Formula, System, Method, Remark, Result
bare W(110), "reaction HfCpCl3 → C5H4Cl3Hf* + H* (by C-H scission; HfCpCl3 = trichloro(cyclopentadienyl)hafnium) at a full inhibitor layer of butanethiol (bound by BuSH → C4H9* + S* + ½ H2; 2.7 per nm²), 1.48 nm² cell", optB88-vdW//r2SCAN+rVV10, "not checked against measurements; the inhibitors move aside, over an unknown barrier", "apparent barrier (transition state vs. separated reactants) 0.32 eV; reaction barrier from the adsorbed state 1.23 eV; inhibitor-induced shift in transition-state energy (inhibited minus uninhibited surface, each at its best site) 2.53 eV; reaction energy from the separated reactants to the adsorbed products -0.64 eV"
amorphous InGaZnO4, "H atom (neighbours In at 1.78 Å (which has 5 O), In at 2.31 Å (5 O); nearest O at 2.51 and 2.66 Å) at an O vacancy holding one H (charge +1; as H on metal; the missing O was bonded to 1 In, 1 Ga and 1 Zn; nearest metals In at 1.9 Å, Ga at 2.3 Å, Zn at 2.4 Å, In at 2.8 Å and In at 3.4 Å)", HSE06 on r2SCAN geometries, "such values missed their lab check, which had only other elements; a learned potential made the glass", ²H C_Q 0.053 MHz; electric field gradient asymmetry parameter 0.33
S_ad on free-standing ML 2H-WS2, -, dielectric-dependent range-separated hybrid r2SCAN, such values missed their lab check, (-/0) thermodynamic transition level above the valence band edge 2.98 eV; (-/0) thermodynamic transition level below the conduction band edge -0.05 eV; (0/-1) charge transition level relative to the vacuum level -3.45 eV
the reaction AlH2(acac)* → AlH2* + acac* on Cu(111), acac: acetylacetonate, harmonic transition-state theory on r2SCAN+rVV10//rev-vdW-DF2, "the same calculation in rev-vdW-DF2 missed its lab check on barriers; only an estimate, as no saddle converged; further bonds break past the saddle", "log10(kf/s⁻¹) at 200 °C -7.2; log10(kf/s⁻¹) at 300 °C -3.6; log10(kf/s⁻¹) at 400 °C -1.1; log10 kb (s⁻¹ per site, unit coverages) at 300 °C 11.4; base-10 logarithm of the reactive sticking coefficient at 300 °C -4.8"